2H-molybdenum diselenide; r2SCAN+rVV10; E_form: -0.75 eV atom⁻¹; vs experiment: formation enthalpy = -234.4 kJ/mol (298 K, fluorine combustion calorimetry)
Ti3GeO8 [P-4m2]; r2SCAN+U; crystal density: 4.23 g/cm³; energy relative to competing phases: 32 meV/atom
CaO₃Po [R3̄, #148], elements: metals; PBE0; formation energy E_f of the most favorable swap defect between two different elements: 0.15 eV
Hf2N2Po [C2/c]; HSEsol; E_form: -1.52 eV atom⁻¹
PtRu₃ [R3̄m, #166]; r2SCAN meta-GGA; E_form: 0.01 eV atom⁻¹
Al6HfTcSi16O42(O2)3 [P1]; r2SCAN+rVV10; volume: 12.2 Å^3/atom
Al₂HfSi [I4̄m2, #119]; r2SCAN meta-GGA; crystal density: 6.75 g/cm³; cohesive energy per atom: 4.93 eV atom⁻¹; total DOS at the Fermi energy: 0.229 per eV per atom
As₂O₇W [C2, #5], neutral O vacancy defect; r2SCAN+U; net moment change per monovacancy (ΔM_vac): 0.00 μ_B